Relaxed structures from a DFT study of Al substituting for Ni at the coincidence interface of Pnma NiSi(010) with Ta-terminated WC-type TaN(0001)

They can include metastable forms and reference structures, such as a clean host or a free molecule. Learned potentials proposed many of the starting structures, and made any amorphous part.

A periodic cell (AlN57Ni71Si72Ta76), relaxed in r2SCAN with the first 58 atoms held:
277
Lattice="5.1101 5.5699 0 -15.3303 11.1397 0 -0.7997 1.3897 23.2833" pbc="T T T"
Ni -5.706 10.782 0.133
Si 3.203 4.311 0.188
Ni 1.537 6.147 0.25
Si -11.714 9.911 0.244
Ni -13.407 11.469 0.21
Si -9.02 13.521 0.212
Ni -1.057 0.913 0.331
Si 0.641 2.353 0.281
Si -1.726 4.547 0.31
Si -9.802 7.371 0.289
Si -7.123 8.72 0.261
Ni -8.191 11.133 0.304
Ni -10.764 12.067 0.304
Ni -5.947 6.6 0.428
Ni -0.877 6.773 0.406
Si -4.217 8.342 0.368
Si -1.801 9.191 0.352
Ni -3.2 11.145 0.428
Ni -3.438 6.082 0.469
Si 0.846 8.458 0.471
N -1.903 2.437 19.924
N 2.139 5.364 19.903
N 0.242 7.666 19.917
N -12.416 11.509 19.925
N -9.488 11.824 19.906
N -6.497 12.125 19.926
N -14.309 13.854 19.919
N -11.359 14.149 19.904
N -8.415 14.457 19.9
N -10.294 16.795 19.917
N -3.801 4.75 19.964
N -0.84 5.051 19.951
N -5.695 7.109 19.98
N -2.747 7.384 19.996
N -10.554 9.184 19.959
N -7.588 9.476 19.951
N -4.634 9.766 19.971
N -1.7 10.045 20.001
N -3.565 12.411 19.983
Ta 1.862 7.042 21.324
Ta -7.904 11.197 21.326
Ta -9.766 13.466 21.331
Ta -0.34 1.745 21.382
Ta 0.819 4.392 21.363
Ta -4.139 6.348 21.449
Ta -1.116 6.737 21.421
Ta -5.986 8.781 21.414
Ta -0.087 9.301 21.376
Ta -4.951 11.445 21.409
Ta -12.706 13.131 21.354
Ta -6.839 13.784 21.362
Ta -11.604 15.769 21.408
Ta -8.736 16.132 21.385
Ta -2.147 4.115 21.474
Ta -7.13 6.185 21.466
Ta -8.928 8.512 21.467
Ta -3.072 9.076 21.471
Ta -10.824 10.837 21.452
Ni -10.801 14.226 1.743
Si -9.956 16.377 1.749
Si -7.122 12.461 1.802
Si -12.508 12.72 1.821
Ni -0.776 3.151 1.946
Ni 1.777 3.723 1.892
Si 0.142 5.347 1.933
Si 2.619 7.22 1.95
Si -9.845 10.753 1.914
Ni -8.218 14.833 1.854
Ni -10.763 8.623 1.968
Ni -3.247 3.902 2.141
Si -4.975 5.386 2.103
Si -7.445 6.963 2.125
Ni -5.743 8.609 2.123
Si -2.35 7.157 2.157
Ni -0.65 8.703 2.222
Ni -8.216 9.212 2.193
Si -4.834 10.793 2.185
Ni -3.178 9.307 2.258
Ni -0.759 0.948 3.45
Si 3.484 4.323 3.447
Si 0.93 2.45 3.547
Ni -13.494 11.41 3.501
Ni -10.905 12.109 3.478
Si -9.219 13.61 3.489
Ni 1.798 5.876 3.619
Si -11.787 9.914 3.558
Ni -8.342 11.42 3.612
Si -1.592 4.415 3.703
Si -9.278 7.99 3.723
Ni -3.307 5.889 3.81
Ni -0.729 6.576 3.756
Si 0.958 8.093 3.784
Si -6.68 9.861 3.795
Ni -5.837 12.07 3.765
Ni -5.854 6.543 3.882
Si -4.195 8.063 3.859
Si -1.58 9.936 3.871
Ni -3.291 11.395 3.86
Ni -10.86 14.217 5.141
Si -10.006 16.402 5.131
Ni -0.606 3.088 5.248
Ni 1.938 3.736 5.217
Si 2.831 7.147 5.235
Si -10.014 10.841 5.21
Si -12.528 12.691 5.152
Ni -8.317 14.895 5.202
Si 0.277 5.271 5.336
Ni -10.897 8.651 5.307
Si -7.498 12.726 5.273
Ni -3.157 3.776 5.421
Ni -8.342 9.312 5.354
Si -4.868 5.266 5.51
Si -7.451 7.144 5.497
Si -2.307 7.15 5.457
Ni -0.616 8.659 5.498
Ni -3.197 9.305 5.528
Si -4.91 10.792 5.46
Ni -5.763 8.635 5.554
Ni -0.688 0.971 6.821
Ni -13.498 11.436 6.823
Si 0.961 2.508 6.927
Ni 1.929 5.866 6.923
Ni -8.488 11.447 6.926
Ni -10.979 12.119 6.873
Si -9.316 13.661 6.87
Si -11.782 15.43 6.878
Si -1.472 4.381 6.991
Ni -0.615 6.558 7.041
Si -9.371 8.037 7.018
Si -11.817 9.914 6.95
Ni -5.966 12.153 6.98
Ni -3.22 5.846 7.116
Si 1.072 8.06 7.106
Si -6.844 9.913 7.124
Ni -3.278 11.392 7.103
Ni -5.834 6.523 7.199
Si -4.147 8.041 7.229
Si -1.589 9.878 7.229
Si -10.009 16.446 8.444
Si -12.541 12.644 8.548
Ni -8.327 14.939 8.527
Ni 2.006 3.705 8.563
Si 3.002 7.068 8.6
Ni -8.455 9.237 8.647
Si -10.047 10.914 8.597
Si -4.965 10.971 8.567
Si -7.649 12.73 8.617
Ni -10.831 14.205 8.594
Ni -0.488 3.24 8.657
Ni -3.007 3.753 8.697
Si 0.511 5.394 8.724
Si -2.157 7.043 8.723
Si -4.795 5.244 8.823
Si -7.534 7.136 8.79
Ni -11.022 8.647 8.758
Ni -0.476 8.615 8.799
Ni -5.844 8.715 8.843
Ni -3.264 9.303 8.936
Ni -13.65 11.484 10.167
Ni -3.123 5.647 10.406
Ni 2.299 5.599 10.412
Ni -5.904 6.591 10.413
Ni -11.111 12.146 10.358
Si 0.85 2.6 10.478
Si -1.055 4.675 10.541
Si -9.823 7.679 10.539
Si -4.112 7.761 10.514
Si -12.07 9.931 10.513
Ni -6.47 11.893 10.493
Si -12.069 14.555 10.497
Si -9.472 14.717 10.484
Ni -1.76 2.455 10.643
Si 4.509 6.006 10.594
Ni 0.141 6.674 10.582
Si -1.45 10.049 10.623
Ni -3.228 11.56 10.564
Si -8.816 12.16 10.639
Si 1.151 8.781 10.667
Si -7.43 9.616 10.65
Ni -9.751 9.941 10.681
Al -4.94 10.01 10.7
Ni -1.944 7.9 10.767
Ta -12.733 13.17 12.633
Ta 0.722 4.396 12.653
Ta 1.794 6.986 12.702
Ta -13.802 10.521 12.688
Ta -9.752 13.473 12.721
Ta -6.712 13.798 12.662
Ta -11.651 15.829 12.734
Ta -0.357 1.76 12.792
Ta -2.321 4.084 12.759
Ta -7.046 6.11 12.796
Ta -4.116 6.414 12.785
Ta -1.194 6.624 12.776
Ta -8.832 8.511 12.79
Ta -5.968 8.736 12.761
Ta -3.082 9.142 12.75
Ta -0.14 9.317 12.783
Ta -10.807 10.907 12.767
Ta -7.824 11.155 12.787
Ta -4.901 11.497 12.829
N -1.951 2.407 14.192
N 1.019 2.725 14.174
N -3.863 4.754 14.236
N -0.884 5.027 14.203
N 2.089 5.352 14.163
N -5.696 7.098 14.246
N -2.774 7.405 14.216
N 0.183 7.657 14.197
N -10.513 9.184 14.183
N -7.542 9.473 14.243
N -4.64 9.768 14.243
N -1.701 10.042 14.244
N -12.427 11.507 14.161
N -9.433 11.815 14.207
N -6.484 12.129 14.222
N -11.366 14.147 14.155
N -8.361 14.455 14.157
N -10.274 16.788 14.187
N -8.635 6.83 14.257
Ta -0.331 1.736 15.619
Ta -2.225 4.069 15.636
Ta 0.742 4.37 15.594
Ta -1.153 6.707 15.64
Ta 1.812 7.006 15.608
Ta -10.812 10.838 15.619
Ta -7.846 11.138 15.643
Ta -12.702 13.174 15.586
Ta -9.736 13.476 15.602
Ta -6.772 13.779 15.606
Ta -11.629 15.807 15.602
Ta -8.664 16.11 15.598
Ta -7.055 6.136 15.677
Ta -4.105 6.42 15.663
Ta -8.924 8.495 15.654
Ta -5.973 8.78 15.662
Ta -3.03 9.062 15.661
Ta -0.077 9.345 15.652
Ta -4.893 11.424 15.667
N 2.093 5.348 17.042
N -12.427 11.516 17.045
N -14.307 13.86 17.044
N -11.354 14.152 17.036
N -8.389 14.455 17.042
N -10.274 16.786 17.048
N -1.94 2.422 17.061
N -3.829 4.758 17.095
N -0.867 5.052 17.072
N -5.705 7.111 17.112
N -2.755 7.401 17.104
N 0.205 7.691 17.076
N -10.543 9.18 17.069
N -7.58 9.468 17.091
N -4.626 9.754 17.106
N -1.677 10.039 17.111
N -9.468 11.814 17.057
N -6.504 12.118 17.075
N -3.547 12.402 17.109
Ta -0.327 1.744 18.495
Ta -2.208 4.081 18.532
Ta 0.753 4.377 18.496
Ta -1.137 6.713 18.53
Ta 1.83 7.014 18.489
Ta -8.935 8.496 18.544
Ta -5.978 8.777 18.546
Ta -0.061 9.351 18.533
Ta -10.822 10.834 18.515
Ta -7.861 11.132 18.505
Ta -4.901 11.424 18.54
Ta -12.703 13.176 18.483
Ta -9.748 13.476 18.478
Ta -6.784 13.777 18.505
Ta -11.626 15.814 18.491
Ta -8.668 16.111 18.493
Ta -7.055 6.137 18.564
Ta -4.095 6.421 18.556
Ta -3.02 9.062 18.563

A slab (AlN57Ni71Si72Ta76), relaxed in r2SCAN with the first 58 atoms held:
277
Lattice="5.1101 5.5699 0 -15.3303 11.1397 0 0 0 34.4" pbc="T T F"
N -0.074 0.085 13.691
N -1.903 2.437 13.698
N 1.021 2.714 13.693
N -3.801 4.75 13.738
N -0.84 5.051 13.725
N 2.139 5.364 13.677
N 0.242 7.666 13.691
N -10.554 9.184 13.733
N -7.588 9.476 13.725
N -4.634 9.766 13.745
N -12.416 11.509 13.699
N -9.488 11.824 13.68
N -6.497 12.125 13.7
N -11.359 14.149 13.678
N -8.415 14.457 13.674
N -8.675 6.841 13.757
N -5.695 7.109 13.754
N -2.747 7.384 13.77
N -1.7 10.045 13.775
Ta 0.819 4.392 15.137
Ta 1.862 7.042 15.098
Ta -7.904 11.197 15.1
Ta -12.706 13.131 15.128
Ta -9.766 13.466 15.105
Ta -6.839 13.784 15.136
Ta -0.34 1.745 15.156
Ta -2.147 4.115 15.248
Ta 3.726 4.629 15.182
Ta -7.13 6.185 15.24
Ta -4.139 6.348 15.224
Ta -1.116 6.737 15.195
Ta -8.928 8.512 15.241
Ta -5.986 8.781 15.188
Ta -3.072 9.076 15.245
Ta -0.087 9.301 15.15
Ta -13.846 10.562 15.159
Ta -10.824 10.837 15.226
Ta -4.951 11.445 15.183
Si 2.403 5.701 17.246
Ni -6.505 12.171 17.19
Ni 1.123 1.718 17.268
Si -0.159 3.743 17.339
Ni 0.737 7.537 17.307
Si -10.601 8.76 17.346
Si -7.922 10.109 17.319
Si -12.514 11.301 17.301
Si -9.82 14.911 17.269
Ni -1.857 2.303 17.388
Si -2.525 5.937 17.367
Si -5.017 9.732 17.426
Si -2.6 10.581 17.409
Ni -8.991 12.522 17.361
Ni -11.563 13.456 17.361
Si -5.064 4.278 17.529
Ni -9.11 6.964 17.486
Ni -4.237 7.472 17.526
Ni -6.747 7.99 17.485
Ni -1.676 8.162 17.463
Al 3.32 6.351 4.461
Ta -0.296 1.771 6.494
Ta -5.172 3.808 6.533
Ta -2.199 4.097 6.514
Ta 0.759 4.385 6.495
Ta 3.717 4.623 6.497
Ta -7.034 6.144 6.542
Ta -4.076 6.439 6.539
Ta -1.145 6.739 6.526
Ta 1.764 7.054 6.521
Ta -8.909 8.475 6.53
Ta -5.955 8.777 6.539
Ta -3.007 9.079 6.546
Ta -13.743 10.516 6.492
Ta -10.796 10.813 6.51
Ta -7.839 11.112 6.517
Ta -4.878 11.411 6.534
Ta -12.694 13.17 6.501
Ta -9.732 13.45 6.501
Ta -6.756 13.748 6.513
N -0.042 0.075 7.955
N -1.939 2.441 7.971
N 1.034 2.726 7.965
N -3.823 4.784 7.999
N -0.869 5.072 7.98
N 2.09 5.356 7.963
N -8.651 6.821 8.007
N -5.698 7.119 8.013
N -2.744 7.416 8.012
N 0.196 7.72 7.998
N -10.53 9.162 7.986
N -7.575 9.457 7.999
N -4.618 9.754 8.012
N -1.665 10.054 8.014
N -12.417 11.505 7.966
N -9.458 11.8 7.975
N -6.498 12.094 7.989
N -11.338 14.133 7.968
N -8.378 14.439 7.967
Ta -0.331 1.743 9.377
Ta -5.175 3.802 9.416
Ta -2.215 4.093 9.401
Ta 0.744 4.384 9.383
Ta 3.706 4.676 9.374
Ta -7.054 6.143 9.427
Ta -4.098 6.437 9.425
Ta -1.142 6.731 9.411
Ta 1.823 7.023 9.387
Ta -8.934 8.484 9.411
Ta -5.977 8.778 9.421
Ta -3.021 9.074 9.429
Ta -13.776 10.535 9.376
Ta -10.816 10.826 9.389
Ta -7.857 11.121 9.395
Ta -4.899 11.417 9.415
Ta -12.7 13.173 9.379
Ta -9.74 13.465 9.378
Ta -6.781 13.76 9.391
N -0.055 0.083 10.821
N -1.933 2.432 10.832
N 1.02 2.722 10.821
N -0.864 5.067 10.848
N 2.099 5.359 10.821
N 0.21 7.705 10.849
N -10.543 9.171 10.846
N -12.426 11.511 10.826
N -9.471 11.804 10.83
N -6.507 12.104 10.843
N -11.352 14.154 10.818
N -8.392 14.449 10.823
N -3.821 4.773 10.866
N -8.66 6.827 10.871
N -5.705 7.115 10.878
N -2.748 7.41 10.876
N -7.586 9.46 10.856
N -4.627 9.755 10.873
N -1.673 10.049 10.881
Ta -0.326 1.746 12.267
Ta -5.168 3.788 12.303
Ta -2.205 4.087 12.303
Ta 0.754 4.381 12.272
Ta 3.706 4.676 12.265
Ta -7.055 6.139 12.331
Ta -4.093 6.426 12.326
Ta -1.135 6.72 12.303
Ta 1.832 7.02 12.263
Ta -8.935 8.492 12.312
Ta -5.978 8.777 12.313
Ta -3.019 9.066 12.333
Ta -13.778 10.539 12.269
Ta -10.822 10.83 12.289
Ta -7.861 11.127 12.272
Ta -4.901 11.421 12.306
Ta -12.703 13.176 12.261
Ta -9.748 13.473 12.254
Ta -6.785 13.771 12.279
Si -0.55 1.053 18.804
Ni 3.729 4.473 18.804
Si 2.019 2.979 18.873
Ni -14.127 10.657 18.906
Si -7.92 13.859 18.854
Si -3.301 3.029 19.012
Ni -1.59 4.534 19.009
Ni 0.961 5.11 18.951
Si -0.674 6.735 18.996
Ni -11.55 10.014 19.03
Si -10.634 12.144 18.971
Ni -4.058 5.278 19.217
Si -5.768 6.776 19.166
Si -8.232 8.35 19.191
Si -3.156 8.526 19.226
Ni -6.532 10.001 19.183
Si -5.612 12.189 19.239
Ni -1.455 10.081 19.29
Ni -8.998 10.611 19.258
Ni -3.971 10.687 19.327
Ni 1.031 1.654 20.532
Ni -1.583 2.324 20.523
Si 2.668 5.701 20.504
Ni -11.697 13.506 20.523
Si -9.999 14.999 20.541
Si 0.102 3.827 20.6
Si -12.576 11.319 20.604
Ni 0.975 7.245 20.674
Ni -9.123 12.822 20.672
Si -2.412 5.777 20.783
Ni -1.546 7.939 20.837
Si -10.055 9.381 20.777
Si -7.452 11.276 20.84
Ni -6.622 13.474 20.811
Si -4.966 3.884 20.854
Si -7.487 5.745 20.944
Ni -9.188 7.219 20.939
Ni -4.113 7.263 20.902
Si -4.988 9.44 20.922
Ni -6.649 7.919 20.951
Si -0.587 1.059 22.178
Si 1.99 2.914 22.195
Ni 3.666 4.443 22.168
Ni -14.211 10.729 22.244
Si -3.129 2.911 22.336
Ni -1.443 4.435 22.33
Ni 1.104 5.105 22.265
Ni -11.668 10.063 22.346
Si -10.788 12.268 22.271
Si -8.248 14.131 22.341
Si -0.555 6.632 22.424
Ni -9.12 10.73 22.39
Ni -3.985 5.12 22.508
Si -3.117 8.517 22.546
Si -5.705 12.211 22.53
Si -5.678 6.635 22.598
Si -8.234 8.54 22.566
Ni -6.552 10.035 22.591
Ni -1.43 10.021 22.58
Ni -4.003 10.695 22.597
Ni 1.018 1.674 23.893
Ni -1.502 2.294 23.873
Si 0.167 3.811 23.933
Si 2.709 5.615 23.904
Ni -11.785 13.537 23.901
Si -10.104 15.071 23.909
Si -12.577 11.356 23.971
Ni -9.227 12.904 23.996
Si -2.339 5.701 24.105
Ni 1.087 7.182 24.055
Ni -1.469 7.891 24.15
Si -10.144 9.496 24.064
Si -7.583 11.366 24.144
Ni -6.691 13.558 24.104
Si -4.881 3.826 24.202
Ni -4.035 7.21 24.198
Ni -9.226 7.251 24.169
Si -7.515 5.703 24.294
Ni -6.642 7.889 24.282
Si -4.975 9.419 24.274
Si -0.697 0.998 25.517
Ni -14.205 10.801 25.497
Ni -1.308 4.445 25.639
Ni 3.626 4.386 25.578
Ni 1.172 4.956 25.595
Si -10.753 12.47 25.649
Si -2.867 2.738 25.674
Ni -9.2 10.778 25.663
Si -8.313 14.254 25.683
Si 1.949 2.714 25.785
Si -0.355 6.605 25.8
Si -3.067 8.572 25.777
Si -8.377 8.667 25.752
Ni -6.649 10.1 25.811
Ni -11.708 10.23 25.801
Si -5.784 12.262 25.777
Ni -3.878 5 25.901
Si -5.588 6.521 25.893
Ni -1.318 9.983 25.922
Ni -4.071 10.746 25.895
Ni -6.76 7.943 27.123
Ni 0.667 1.364 27.304
Ni -3.983 7.244 27.287
Ni -9.324 7.398 27.294
Ni -1.438 7.812 27.28
Ni -6.856 13.573 27.296
Si 0.108 3.66 27.384
Si -2.236 5.77 27.431
Si 0.398 8.98 27.449
Si -12.574 11.72 27.357
Ni -11.548 13.84 27.365
Si -7.566 5.96 27.493
Si -10.177 9.456 27.476
Si -10.202 15.808 27.456
Si 2.424 4.761 27.626
Si -5.107 9.259 27.567
Si -7.994 11.489 27.553
Ni -2.456 3.563 27.683
Ni -10.29 11.674 27.747
Si -1.651 1.432 27.762
Ni -2.981 9.496 27.893
Ni -5.847 11.287 27.863
Si -9.177 13.675 27.926

A slab (AlN57Ni71Si72Ta76), relaxed in r2SCAN with the first 58 atoms held:
277
Lattice="5.1101 5.5699 0 -15.3303 11.1397 0 0 0 34.4" pbc="T T F"
N -0.074 0.085 13.691
N -1.903 2.437 13.698
N 1.021 2.714 13.693
N -3.801 4.75 13.738
N -0.84 5.051 13.725
N 2.139 5.364 13.677
N 0.242 7.666 13.691
N -10.554 9.184 13.733
N -7.588 9.476 13.725
N -4.634 9.766 13.745
N -12.416 11.509 13.699
N -9.488 11.824 13.68
N -6.497 12.125 13.7
N -11.359 14.149 13.678
N -8.415 14.457 13.674
N -8.675 6.841 13.757
N -5.695 7.109 13.754
N -2.747 7.384 13.77
N -1.7 10.045 13.775
Ta 0.819 4.392 15.137
Ta 1.862 7.042 15.098
Ta -7.904 11.197 15.1
Ta -12.706 13.131 15.128
Ta -9.766 13.466 15.105
Ta -6.839 13.784 15.136
Ta -0.34 1.745 15.156
Ta -2.147 4.115 15.248
Ta 3.726 4.629 15.182
Ta -7.13 6.185 15.24
Ta -4.139 6.348 15.224
Ta -1.116 6.737 15.195
Ta -8.928 8.512 15.241
Ta -5.986 8.781 15.188
Ta -3.072 9.076 15.245
Ta -0.087 9.301 15.15
Ta -13.846 10.562 15.159
Ta -10.824 10.837 15.226
Ta -4.951 11.445 15.183
Si 2.403 5.701 17.246
Ni -6.505 12.171 17.19
Ni 1.123 1.718 17.268
Si -0.159 3.743 17.339
Ni 0.737 7.537 17.307
Si -10.601 8.76 17.346
Si -7.922 10.109 17.319
Si -12.514 11.301 17.301
Si -9.82 14.911 17.269
Ni -1.857 2.303 17.388
Si -2.525 5.937 17.367
Si -5.017 9.732 17.426
Si -2.6 10.581 17.409
Ni -8.991 12.522 17.361
Ni -11.563 13.456 17.361
Si -5.064 4.278 17.529
Ni -9.11 6.964 17.486
Ni -4.237 7.472 17.526
Ni -6.747 7.99 17.485
Ni -1.676 8.162 17.463
Ta -0.317 1.745 6.504
Ta -5.16 3.797 6.535
Ta -2.203 4.093 6.522
Ta 0.757 4.385 6.508
Ta 3.72 4.674 6.5
Ta -7.036 6.136 6.544
Ta -4.082 6.434 6.542
Ta -1.127 6.73 6.529
Ta 1.832 7.024 6.513
Ta -8.913 8.476 6.529
Ta -5.958 8.771 6.54
Ta -3.004 9.069 6.544
Ta -13.758 10.533 6.501
Ta -10.796 10.822 6.509
Ta -7.837 11.113 6.519
Ta -4.88 11.408 6.534
Ta -12.685 13.173 6.5
Ta -9.722 13.462 6.502
Ta -6.761 13.753 6.514
N -0.048 0.083 7.968
N -1.935 2.432 7.981
N 1.026 2.723 7.971
N -3.819 4.775 8.005
N -0.861 5.069 7.99
N 2.1 5.362 7.974
N -8.652 6.82 8.007
N -5.698 7.114 8.014
N -2.743 7.412 8.011
N 0.214 7.707 7.996
N -10.532 9.165 7.986
N -7.575 9.456 7.998
N -4.619 9.752 8.011
N -1.666 10.049 8.014
N -12.418 11.513 7.97
N -9.458 11.803 7.977
N -6.498 12.096 7.99
N -11.344 14.153 7.967
N -8.382 14.444 7.972
Ta -0.329 1.746 9.38
Ta -5.173 3.797 9.415
Ta -2.214 4.091 9.402
Ta 0.746 4.385 9.384
Ta 3.705 4.677 9.376
Ta -7.054 6.139 9.427
Ta -4.097 6.434 9.424
Ta -1.139 6.729 9.409
Ta 1.821 7.023 9.388
Ta -8.934 8.484 9.41
Ta -5.976 8.777 9.42
Ta -3.021 9.071 9.427
Ta -13.776 10.539 9.378
Ta -10.817 10.83 9.387
Ta -7.858 11.123 9.395
Ta -4.899 11.416 9.414
Ta -12.701 13.177 9.376
Ta -9.742 13.469 9.376
Ta -6.782 13.762 9.39
N -0.055 0.083 10.824
N -1.933 2.433 10.835
N 1.021 2.723 10.825
N 2.099 5.359 10.825
N -10.544 9.173 10.845
N -12.426 11.514 10.828
N -9.472 11.806 10.831
N -6.507 12.104 10.843
N -11.352 14.155 10.82
N -8.392 14.45 10.824
N -3.821 4.771 10.867
N -0.863 5.066 10.85
N -8.66 6.827 10.871
N -5.705 7.114 10.878
N -2.748 7.409 10.876
N 0.211 7.704 10.851
N -7.586 9.46 10.856
N -4.627 9.754 10.873
N -1.673 10.048 10.881
Ta -0.326 1.747 12.269
Ta -5.168 3.787 12.303
Ta -2.205 4.087 12.304
Ta 0.754 4.381 12.273
Ta 3.706 4.676 12.266
Ta -7.055 6.138 12.331
Ta -4.093 6.426 12.326
Ta -1.135 6.72 12.303
Ta 1.833 7.02 12.264
Ta -8.935 8.492 12.311
Ta -5.978 8.777 12.313
Ta -3.019 9.066 12.332
Ta -13.778 10.54 12.269
Ta -10.822 10.831 12.289
Ta -7.862 11.127 12.272
Ta -4.901 11.421 12.305
Ta -12.703 13.177 12.261
Ta -9.748 13.473 12.253
Ta -6.784 13.772 12.279
Si -0.548 1.054 18.803
Ni 3.729 4.475 18.802
Si 2.02 2.978 18.873
Ni -14.127 10.659 18.905
Si -7.908 13.852 18.853
Si -3.302 3.029 19.014
Ni -1.59 4.534 19.007
Ni 0.963 5.11 18.953
Si -0.671 6.733 18.993
Ni -11.549 10.013 19.031
Si -10.633 12.144 18.971
Ni -4.06 5.279 19.217
Si -5.769 6.777 19.165
Si -8.228 8.348 19.192
Si -3.164 8.527 19.224
Ni -6.53 10 19.183
Si -5.612 12.187 19.24
Ni -1.457 10.082 19.285
Ni -8.995 10.609 19.264
Ni -3.971 10.687 19.325
Ni 1.03 1.657 20.537
Ni -1.583 2.327 20.521
Si 2.672 5.703 20.504
Ni -11.697 13.507 20.526
Si -10 14.997 20.538
Si 0.098 3.83 20.599
Si -12.576 11.319 20.601
Ni 0.975 7.248 20.681
Ni -9.117 12.819 20.666
Si -2.415 5.775 20.782
Ni -1.551 7.942 20.822
Si -10.053 9.371 20.776
Si -7.444 11.267 20.849
Ni -6.617 13.465 20.821
Si -4.975 3.888 20.852
Si -7.483 5.739 20.946
Ni -9.183 7.214 20.936
Ni -4.114 7.263 20.906
Si -4.987 9.442 20.924
Ni -6.646 7.916 20.955
Si -0.591 1.064 22.181
Si 1.998 2.924 22.188
Ni 3.67 4.451 22.178
Ni -14.212 10.729 22.237
Si -3.127 2.93 22.324
Ni -1.444 4.443 22.343
Ni 1.101 5.111 22.253
Ni -11.668 10.058 22.343
Si -10.787 12.258 22.264
Si -8.256 14.133 22.333
Si -0.574 6.636 22.412
Ni -9.117 10.72 22.381
Ni -3.997 5.127 22.506
Si -3.116 8.515 22.55
Si -5.688 12.198 22.534
Si -5.684 6.641 22.61
Si -8.225 8.527 22.575
Ni -6.544 10.024 22.605
Ni -1.429 10.023 22.592
Ni -3.99 10.689 22.604
Ni 1.028 1.67 23.876
Ni -1.506 2.306 23.883
Si 0.191 3.812 23.926
Si 2.701 5.635 23.905
Ni -11.782 13.53 23.898
Si -10.101 15.066 23.915
Ni 1.065 7.197 23.997
Si -12.586 11.349 23.965
Ni -9.231 12.889 23.976
Si -2.374 5.707 24.101
Si -10.134 9.485 24.056
Si -7.586 11.357 24.141
Ni -6.687 13.545 24.085
Si -4.904 3.859 24.225
Ni -9.209 7.24 24.188
Ni -4.047 7.219 24.216
Ni -1.469 7.898 24.155
Si -7.498 5.698 24.318
Ni -6.627 7.876 24.32
Si -4.955 9.416 24.286
Si -0.645 0.992 25.474
Ni -14.195 10.768 25.518
Si -2.94 2.824 25.609
Ni -1.327 4.409 25.589
Ni 3.618 4.395 25.577
Ni 1.162 4.977 25.596
Si -10.744 12.466 25.644
Si -0.412 6.551 25.745
Ni -9.203 10.769 25.668
Si -8.305 14.217 25.658
Si 1.933 2.742 25.754
Si -3.033 8.534 25.831
Si -8.373 8.654 25.778
Ni -6.645 10.079 25.791
Ni -11.711 10.205 25.759
Si -5.773 12.257 25.77
Ni -4.029 10.718 25.938
Ni -3.909 5.029 25.973
Si -5.581 6.575 26.01
Ni -1.347 10.002 25.989
Ni 1.429 6.992 27.213
Ni -6.784 7.974 27.225
Ni 0.696 1.351 27.274
Ni -9.357 7.416 27.318
Si -12.567 11.658 27.338
Ni -6.872 13.556 27.297
Ni -11.604 13.806 27.334
Si 0.045 3.602 27.394
Si -2.188 5.737 27.407
Ni -1.343 7.761 27.359
Si -4.696 3.48 27.538
Ni -3.897 7.301 27.451
Si -5.034 9.277 27.479
Si -10.213 9.467 27.469
Si -10.325 15.848 27.482
Si 2.307 4.75 27.623
Si -7.649 5.96 27.635
Si -8.013 11.498 27.555
Ni -2.392 3.556 27.713
Ni -5.866 11.27 27.829
Ni -10.297 11.681 27.753
Si -1.508 1.429 27.853
Si -9.228 13.709 27.883
Al -2.588 9.293 28.506
